Compound, Symmetry, Method, Compression modulus [GPa]
EuCu2Sn2, C2/m, r2SCAN, 70
Ti8NiAu3, P4/mmm, r2SCAN, 147